{"compound": "Cu", "space_group": "Fm-3m", "system": "free-standing 0.89 nm thick (100) film, 5 atomic layers, 300 K, current along [011]", "method": "r2SCAN meta-GGA", "remark": "not checked against measurements", "ballistic Landauer conductance per unit width at μ − EF = -0.2 eV [G₀/nm]": 12.3, "ballistic Landauer conductance per unit width at μ − EF = -0.1 eV [G₀/nm]": 12.5, "ballistic Landauer conductance per unit width at μ − EF = +0.1 eV [G₀/nm]": 13.6, "ballistic Landauer conductance per unit width at μ − EF = +0.2 eV [G₀/nm]": 14.0}
{"compound": "niobium metal", "space_group": "No. 229", "system": "substrate-free layer, 1.41 nm thick, parallel to the (110) plane, 6 ML, T = 300 K, I ∥ [001]", "method": "PBEsol + non-self-consistent spin-orbit coupling on rescaled r²SCAN geometries", "remark": "not checked against measurements", "ballistic conductance per unit width G/W [G₀/nm]": 30.5, "specific ballistic conductance Gb/A [×10¹⁵ S/m²]": 1.70, "Sharvin conductance per unit area relative to the bulk value": 0.859, "(σ/τ)/(σ/τ)_bulk at equal constant τ": 0.770}
{"compound": "elemental silver", "space_group": "No. 225", "system": "substrate-free layer, 0.47 nm thick, parallel to the (111) plane, 2 ML, T = 300 K, I ∥ [10-1]", "method": "PBEsol on rescaled r²SCAN geometries", "remark": "not checked against measurements", "ballistic conductance per unit width G/W [G₀/nm]": 6.05, "specific ballistic conductance Gb/A [×10¹⁵ S/m²]": 1.00, "Sharvin conductance per unit area relative to the bulk value": 1.08, "(σ/τ)/(σ/τ)_bulk at equal constant τ": 1.05}
{"compound": "TiN", "space_group": "Fm-3m", "system": "free-standing 2.99 nm thick (110) film, 20 atomic layers, 300 K, current along [001]", "method": "RPBE on rescaled r²SCAN geometries", "remark": "not checked against measurements", "ballistic conductance per unit width G/W [G₀/nm]": 38.6, "specific ballistic conductance Gb/A [×10¹⁵ S/m²]": 0.989, "Sharvin conductance per unit area relative to the bulk value": 0.900, "(σ/τ)/(σ/τ)_bulk at equal constant τ": 0.799}
{"compound": "MoSi2", "space_group": "I4/mmm", "system": "free-standing 0.68 nm thick (110) film, 3 atomic layers, 300 K, current along [1-10]", "method": "PBEsol + non-self-consistent spin-orbit coupling on rescaled r²SCAN geometries", "remark": "not checked against measurements", "ballistic Landauer conductance per unit width at μ − EF = -0.2 eV [G₀/nm]": 5.64, "ballistic Landauer conductance per unit width at μ − EF = -0.1 eV [G₀/nm]": 5.06, "ballistic Landauer conductance per unit width at μ − EF = +0.1 eV [G₀/nm]": 5.41, "ballistic Landauer conductance per unit width at μ − EF = +0.2 eV [G₀/nm]": 4.68}
{"compound": "ruthenium aluminide", "space_group": "No. 221", "system": "substrate-free layer, 1.12 nm thick, parallel to the (111) plane, 13 atomic layers, Al-terminated on both sides, T = 300 K, transport along [1-21]", "method": "PBEsol + non-self-consistent spin-orbit coupling on rescaled r²SCAN geometries", "remark": "not checked against measurements", "ballistic Landauer conductance per unit width at μ − EF = -0.2 eV [G₀/nm]": 11.7, "ballistic Landauer conductance per unit width at μ − EF = -0.1 eV [G₀/nm]": 10.3, "ballistic Landauer conductance per unit width at μ − EF = +0.1 eV [G₀/nm]": 8.85, "ballistic Landauer conductance per unit width at μ − EF = +0.2 eV [G₀/nm]": 7.51}
{"compound": "iridium", "space_group": "No. 225", "system": "substrate-free layer, 1.36 nm thick, parallel to the (110) plane, 10 ML, T = 300 K, I ∥ [1-10]", "method": "r2SCAN meta-GGA", "remark": "not checked against measurements", "ballistic conductance per unit width G/W [G₀/nm]": 27.0, "specific ballistic conductance Gb/A [×10¹⁵ S/m²]": 1.54, "Sharvin conductance per unit area relative to the bulk value": 0.766, "(σ/τ)/(σ/τ)_bulk at equal constant τ": 0.524}
{"compound": "Al3Sc", "space_group": "Pm-3m", "system": "free-standing 0.61 nm thick (100) film, 3 atomic layers, both faces Al-terminated, with 6 F atoms/nm² adsorbed in an ordered layer on the top face, 300 K, current along [011]", "method": "r2SCAN meta-GGA", "remark": "not checked against measurements", "ballistic conductance per unit width G/W [G₀/nm]": 4.94, "specific ballistic conductance Gb/A [×10¹⁵ S/m²]": 0.624, "Sharvin conductance per unit area relative to the bulk value": 1.09, "(σ/τ)/(σ/τ)_bulk at equal constant τ": 0.878, "ballistic conductance normalized to the clean-film value in the same crystallographic direction": 0.909}
{"compound": "tantalum metal", "space_group": "No. 229", "system": "substrate-free layer, 0.48 nm thick, parallel to the (111) plane, 5 ML, T = 300 K, I ∥ [1-21]", "method": "PBEsol + non-self-consistent spin-orbit coupling on rescaled r²SCAN geometries", "remark": "not checked against measurements; functionals differ widely on its moments", "ballistic conductance per unit width G/W [G₀/nm]": 4.11, "specific ballistic conductance Gb/A [×10¹⁵ S/m²]": 0.672, "Sharvin conductance per unit area relative to the bulk value": 0.369, "(σ/τ)/(σ/τ)_bulk at equal constant τ": 0.210}
{"compound": "Rh", "space_group": "Fm-3m", "system": "free-standing 0.66 nm thick (111) film, 3 atomic layers, with 8 H atoms/nm² adsorbed in an ordered layer on the top face, 300 K, current along [1-21]", "method": "r2SCAN meta-GGA", "remark": "not checked against measurements; magnetic here, unlike the bulk, perhaps spuriously; functionals differ widely on its moments", "ballistic conductance per unit width G/W [G₀/nm]": 14.1, "specific ballistic conductance Gb/A [×10¹⁵ S/m²]": 1.65, "Sharvin conductance per unit area relative to the bulk value": 0.717, "(σ/τ)/(σ/τ)_bulk at equal constant τ": 0.532, "ratio of majority-spin to total ballistic conductance [%]": 44, "ballistic conductance normalized to the clean-film value in the same crystallographic direction": 0.820}
{"compound": "rhodium silicide", "space_group": "No. 62", "system": "substrate-free layer, 0.64 nm thick, parallel to the (001) plane, 8-atomic-layer slab, both surfaces Si-terminated, unrelaxed spacing of 0.93 Å to the subsurface Rh layer, T = 300 K, transport along [010]", "method": "r2SCAN meta-GGA", "remark": "not checked against measurements", "ballistic Landauer conductance per unit width at μ − EF = -0.2 eV [G₀/nm]": 6.29, "ballistic Landauer conductance per unit width at μ − EF = -0.1 eV [G₀/nm]": 5.91, "ballistic Landauer conductance per unit width at μ − EF = +0.1 eV [G₀/nm]": 3.79, "ballistic Landauer conductance per unit width at μ − EF = +0.2 eV [G₀/nm]": 4.91}
{"compound": "titanium disilicide", "space_group": "No. 70", "system": "substrate-free layer, 0.62 nm thick, parallel to the (010) plane, at 300 K with current in the [100] direction, ordered chlorine adatoms on the upper surface at 4.9 per nm², 9 atomic planes, both surfaces ending in silicon and cut 0.72 Å above the nearest underlying titanium plane, axes a, b, c in order of increasing length", "method": "r2SCAN meta-GGA", "remark": "not checked against measurements", "ballistic Landauer conductance per unit width at μ − EF = -0.2 eV [G₀/nm]": 2.68, "ballistic Landauer conductance per unit width at μ − EF = -0.1 eV [G₀/nm]": 2.67, "ballistic Landauer conductance per unit width at μ − EF = +0.1 eV [G₀/nm]": 2.63, "ballistic Landauer conductance per unit width at μ − EF = +0.2 eV [G₀/nm]": 3.31}
{"compound": "titanium aluminide", "space_group": "No. 123", "system": "substrate-free layer, 1.02 nm thick, parallel to the (001) plane, indices of the four-atom cell, 5 atomic layers, both faces Al-terminated, 300 K, current along [1-10]", "method": "r2SCAN meta-GGA", "remark": "not checked against measurements", "ballistic conductance per unit width G/W [G₀/nm]": 8.36, "specific ballistic conductance Gb/A [×10¹⁵ S/m²]": 0.637, "Sharvin conductance per unit area relative to the bulk value": 0.758, "(σ/τ)/(σ/τ)_bulk at equal constant τ": 0.656}
{"compound": "WSi2", "space_group": "I4/mmm", "system": "free-standing 0.78 nm thick (001) film, 6 atomic layers, both faces Si-terminated and cut 1.29 Å above the next W layer, 300 K, current along [010]", "method": "r2SCAN meta-GGA", "remark": "not checked against measurements", "ballistic Landauer conductance per unit width at μ − EF = -0.2 eV [G₀/nm]": 7.23, "ballistic Landauer conductance per unit width at μ − EF = -0.1 eV [G₀/nm]": 5.27, "ballistic Landauer conductance per unit width at μ − EF = +0.1 eV [G₀/nm]": 5.36, "ballistic Landauer conductance per unit width at μ − EF = +0.2 eV [G₀/nm]": 6.84}
{"compound": "molybdenum", "space_group": "No. 229", "system": "substrate-free layer, 1.37 nm thick, parallel to the (111) plane, 15 ML, T = 300 K, I ∥ [1-21]", "method": "PBEsol on rescaled r²SCAN geometries", "remark": "not checked against measurements", "ballistic Landauer conductance per unit width at μ − EF = -0.2 eV [G₀/nm]": 11.3, "ballistic Landauer conductance per unit width at μ − EF = -0.1 eV [G₀/nm]": 9.38, "ballistic Landauer conductance per unit width at μ − EF = +0.1 eV [G₀/nm]": 8.53, "ballistic Landauer conductance per unit width at μ − EF = +0.2 eV [G₀/nm]": 7.54}
{"compound": "ruthenium metal", "space_group": "No. 194", "system": "substrate-free layer, 1.07 nm thick, parallel to the (0001) plane, 5 layers of atoms, upper face decorated with ordered nitrogen adatoms (7.9 nm⁻²), J ∥ [1-100], T = 300 K", "method": "PBEsol on rescaled r²SCAN geometries", "remark": "not checked against measurements", "ballistic Landauer conductance per unit width at μ − EF = -0.2 eV [G₀/nm]": 17.4, "ballistic Landauer conductance per unit width at μ − EF = -0.1 eV [G₀/nm]": 18.1, "ballistic Landauer conductance per unit width at μ − EF = +0.1 eV [G₀/nm]": 18.7, "ballistic Landauer conductance per unit width at μ − EF = +0.2 eV [G₀/nm]": 19.0}
{"compound": "molybdenum phosphide", "space_group": "No. 187", "system": "substrate-free layer, 1.11 nm thick, parallel to the (0001) plane, conduction along [1-100] at 300 K, ordered array of 5.5 oxygen adatoms per nm² on the upper face of 7 atomic layers ending in molybdenum on both sides", "method": "PBEsol + non-self-consistent spin-orbit coupling on rescaled r²SCAN geometries", "remark": "not checked against measurements", "ballistic conductance per unit width G/W [G₀/nm]": 8.03, "specific ballistic conductance Gb/A [×10¹⁵ S/m²]": 0.563, "Sharvin conductance per unit area relative to the bulk value": 0.909, "(σ/τ)/(σ/τ)_bulk at equal constant τ": 0.405, "ballistic conductance normalized to the clean-film value in the same crystallographic direction": 0.821}
{"compound": "platinum silicide", "space_group": "No. 62", "system": "substrate-free layer, 0.56 nm thick, parallel to the (100) plane, 8-atomic-layer slab, both surfaces Si-terminated, unrelaxed spacing of 0.96 Å to the subsurface Pt layer, T = 300 K, transport along [010]", "method": "PBEsol + non-self-consistent spin-orbit coupling on rescaled r²SCAN geometries", "remark": "not checked against measurements", "ballistic conductance per unit width G/W [G₀/nm]": 5.06, "specific ballistic conductance Gb/A [×10¹⁵ S/m²]": 0.702, "Sharvin conductance per unit area relative to the bulk value": 1.73, "(σ/τ)/(σ/τ)_bulk at equal constant τ": 1.37}
{"compound": "gold", "space_group": "No. 225", "system": "substrate-free layer, 1.17 nm thick, parallel to the (110) plane, 8 ML, T = 300 K, I ∥ [1-10]", "method": "r2SCAN meta-GGA", "remark": "not checked against measurements", "ballistic Landauer conductance per unit width at μ − EF = -0.2 eV [G₀/nm]": 13.7, "ballistic Landauer conductance per unit width at μ − EF = -0.1 eV [G₀/nm]": 13.8, "ballistic Landauer conductance per unit width at μ − EF = +0.1 eV [G₀/nm]": 14.2, "ballistic Landauer conductance per unit width at μ − EF = +0.2 eV [G₀/nm]": 14.5}
{"compound": "nickel monoaluminide", "space_group": "No. 221", "system": "substrate-free layer, 0.81 nm thick, parallel to the (110) plane, 4 ML, T = 300 K, I ∥ [001]", "method": "RPBE on rescaled r²SCAN geometries", "remark": "not checked against measurements", "ballistic Landauer conductance per unit width at μ − EF = -0.2 eV [G₀/nm]": 10.7, "ballistic Landauer conductance per unit width at μ − EF = -0.1 eV [G₀/nm]": 10.6, "ballistic Landauer conductance per unit width at μ − EF = +0.1 eV [G₀/nm]": 9.94, "ballistic Landauer conductance per unit width at μ − EF = +0.2 eV [G₀/nm]": 9.91}
{"compound": "copper dialuminide", "space_group": "No. 140", "system": "substrate-free layer, 0.75 nm thick, parallel to the (101) plane, 12-atomic-layer slab, both surfaces Al-terminated, unrelaxed spacing of 0.34 Å to the subsurface Cu layer, T = 300 K, transport along [1-1-1]", "method": "PBEsol on rescaled r²SCAN geometries", "remark": "not checked against measurements", "ballistic Landauer conductance per unit width at μ − EF = -0.2 eV [G₀/nm]": 6.74, "ballistic Landauer conductance per unit width at μ − EF = -0.1 eV [G₀/nm]": 6.41, "ballistic Landauer conductance per unit width at μ − EF = +0.1 eV [G₀/nm]": 7.27, "ballistic Landauer conductance per unit width at μ − EF = +0.2 eV [G₀/nm]": 7.85}
{"compound": "rhodium aluminide", "space_group": "No. 221", "system": "substrate-free layer, 4 nm thick, parallel to the (110) plane, 19 ML, T = 300 K, I ∥ [001]", "method": "RPBE on rescaled r²SCAN geometries", "remark": "not checked against measurements", "ballistic conductance per unit width G/W [G₀/nm]": 25.5, "specific ballistic conductance Gb/A [×10¹⁵ S/m²]": 0.487, "Sharvin conductance per unit area relative to the bulk value": 1.02, "(σ/τ)/(σ/τ)_bulk at equal constant τ": 0.880}
{"compound": "Co", "space_group": "P63/mmc", "system": "free-standing 0.79 nm thick (0001) film, 4 atomic layers, 300 K, current along [11-20]", "method": "r²SCAN on rescaled PBEsol geometries", "remark": "not checked against measurements; a lower magnetic state may have been missed", "ballistic Landauer conductance per unit width at μ − EF = -0.2 eV [G₀/nm]": 10.8, "ballistic Landauer conductance per unit width at μ − EF = -0.1 eV [G₀/nm]": 10.8, "ballistic Landauer conductance per unit width at μ − EF = +0.1 eV [G₀/nm]": 10.7, "ballistic Landauer conductance per unit width at μ − EF = +0.2 eV [G₀/nm]": 11.2}
{"compound": "osmium", "space_group": "No. 194", "system": "substrate-free layer, 1.73 nm thick, parallel to the (0001) plane, 8 ML, T = 300 K, I ∥ [11-20]", "method": "PBEsol on rescaled r²SCAN geometries", "remark": "not checked against measurements", "ballistic Landauer conductance per unit width at μ − EF = -0.2 eV [G₀/nm]": 27.8, "ballistic Landauer conductance per unit width at μ − EF = -0.1 eV [G₀/nm]": 29.2, "ballistic Landauer conductance per unit width at μ − EF = +0.1 eV [G₀/nm]": 30.4, "ballistic Landauer conductance per unit width at μ − EF = +0.2 eV [G₀/nm]": 30.8}